Calculated properties

crystal; symmetry; case; method; volume [Å³ per atom]
tetragonal Sr2LaMn2O7; I4mm; spins alternating (110) planes; DFT-PBEsol; 12
tetragonal Sc4In3N7; I4/mmm; I4/mmm order with 38% unlike pairs; hybrid DFT (HSE06); 12
monoclinic GaVO4; P2/c; -; PET-OMAD-S (machine-learned potential); 10
rhombohedral SrTiH4; R-3m; at 2 GPa; PET-MAD-S 1.6 (machine-learned potential); 10